Simulation summary

We ran r2SCAN meta-GGA on orthorhombic InBPAs in Pmn2_1, #31 (remark: without LO-TO splitting) and found that its top zone-centre optical mode is 680 cm^-1.
We ran HSE06 hybrid DFT on tetragonal MgLiP in P4/nmm, #129 (remark: without LO-TO splitting) and found that its top zone-centre optical mode is 462 cm^-1.
We ran DFT (PBEsol) on cubic YPt4Ag in F-43m, #216 (remark: without LO-TO splitting) and found that its top zone-centre optical mode is 260 cm^-1.
When hexagonal Sr2NiSi3 in P-62m, #189 is calculated with PET-OMat-S (machine-learned potential) (remark: without LO-TO splitting), the top zone-centre optical mode is 449 cm^-1.
We ran MACE-MPA-0 (machine-learned potential) on monoclinic Hg2Zn3Se3Te2 in Cm, #8 (remark: without LO-TO splitting) and found that its top zone-centre optical mode is 191 cm^-1.
When orthorhombic PbZn2O3 in Immm, #71 is calculated with vdW-DF-cx (remark: without LO-TO splitting), the top zone-centre optical mode is 523 cm^-1.
We ran PET-MAD-S 1.6 (machine-learned potential) on trigonal PbZn7S7Se in P3m1, #156 (remark: without LO-TO splitting) and found that its top zone-centre optical mode is 322 cm^-1.
We ran PBEsol+D3(BJ) on cubic LuOH in F-43m, #216 (remark: without LO-TO splitting) and found that its top zone-centre optical mode is 1136 cm^-1.